At the rVV10 level, C2BrNO (P-1) shows a softest optical mode frequency at q = 0 (negative if unstable) of 39.14 cm-1. According to HSE06, Ta5V (Cmmm) ((010) in-plane biaxial strain of +0.75%) has a softest optical mode frequency at q = 0 (negative if unstable) of 72.70 cm-1. According to PBEsol, Ag2Au2SnPbO4 (C2) has a softest optical mode frequency at q = 0 (negative if unstable) of 26.00 cm-1. According to r2SCAN, Ba2NiSbO6 (Fm-3m) has a softest optical mode frequency at q = 0 (negative if unstable) of 135.4 cm-1. At the HISS+SOC level, AgCu (P4/mmm) shows a softest optical mode frequency at q = 0 (negative if unstable) of 133.9 cm-1. According to PBEsol, SrRu2O6 (P-31m) (+0.8% biaxial strain in the (10-10) plane) has a softest optical mode frequency at q = 0 (negative if unstable) of 105.3 cm-1. According to r2SCAN, Ba4CoCuAg2N2 (I4/mmm) has a softest optical mode frequency at q = 0 (negative if unstable) of -26.08 cm-1. According to HSE06, Au2CuSn (P4/mmm) has a softest optical mode frequency at q = 0 (negative if unstable) of 35.02 cm-1.